Computed values

HISS gives YMo$_{2}$Si$_{2}$C (P4/mmm) a calculated band gap of 0.00 eV.